RbLiSe in P4/nmm, No. 129 / HSE06 / electronic permittivity 3.79 / refractive index 1.95 / birefringence 0.050 / reflectance below the gap 0.103 / electronic polarisability 8.96 Å³ per formula unit
LaEr3S6 in P2_1/m, No. 11, at 300 K / r2SCAN / lattice thermal conductivity within one 100 nm grain (a) 1.6 W/(m K) / lattice thermal conductivity within one 100 nm grain (b) 3.1 W/(m K) / lattice thermal conductivity within one 100 nm grain (c) 2.1 W/(m K)
K4I2O9 in P63/mmc, electrons / r2SCAN + spin-orbit coupling / Seebeck coefficient at 300 K (doping 1e+18 per cm³) -451 μV/K / Seebeck coefficient at 300 K (doping 1e+19 per cm³) -256 μV/K / Seebeck coefficient at 300 K (doping 1e+20 per cm³) -92 μV/K / Seebeck coefficient at 300 K (doping 1e+21 per cm³) -20 μV/K
CaCd2Sb2 in P-3m1, No. 164, at 300 K / r2SCAN+rVV10 / frequency below which heat is carried (50%) 32 cm-1 / frequency below which heat is carried (90%) 63 cm-1
YCuOTe in P4/nmm, No. 129 / r2SCAN / isochoric specific heat at 298 K 0.305 J/(g K)
K2PtSe2 in Immm, No. 71 / r2SCAN+rVV10 and r2SCAN / mean longitudinal polar phonon 19 meV
K2ZnH4 in Pnma, No. 62 / r2SCAN / strongest infrared line 626 cm-1 / strongest infrared line's intensity 1176 km/mol / total infrared intensity 6940 km/mol / highest polar longitudinal frequency 1591 cm-1
Ca5Sb3F in I4/mcm, No. 140 / r2SCAN+rVV10 and r2SCAN / mean longitudinal polar phonon 23 meV
NiBSe3 in C2/m, No. 12, at 600 K / r2SCAN+rVV10 / lattice thermal conductivity within one 100 nm grain (a) 12 W/(m K) / lattice thermal conductivity within one 100 nm grain (b) 11 W/(m K) / lattice thermal conductivity within one 100 nm grain (c) 1.8 W/(m K)
CuAlSeS in I2_12_12_1, No. 24, hole carriers / r2SCAN + spin-orbit coupling / highest power factor over relaxation time (300 K) 18 ×10¹⁰ W/(m K² s) / highest power factor over relaxation time (600 K) 42 ×10¹⁰ W/(m K² s) / highest power factor over relaxation time (900 K) 52 ×10¹⁰ W/(m K² s)
SrSiO3 in P-1, No. 2 / r2SCAN / highest polar longitudinal frequency 1085 cm-1
Al2SeS2 in I4_1md, No. 109 / r2SCAN+rVV10 / mean phonon frequency (Al) 323 cm-1 / mean phonon frequency (Se) 126 cm-1 / mean phonon frequency (S) 275 cm-1